Q: What does DFT (r2SCAN) give for BaGa₄ (No. 139)?
A: The superconducting gap is 0.052 meV, the London penetration depth is 49 nm, the coherence length is 2400 nm, the Sommerfeld coefficient with phonon enhancement is 4.4 mJ/(K² mol of formula units), the states of both spins at Fermi level is 0.27 per eV per atom and the plasma energy is 4.8 eV.